Calculated properties

formula, symmetry, method, band center of the strongest IR absorption [1/cm], intensity of the strongest infrared line [km/mol], ΣI_IR [km/mol], highest polar longitudinal optical phonon frequency [1/cm]
C₅H₄O₄, Cmcm, r2SCAN+rVV10 and r2SCAN, 1811, 1333, 2736, 3243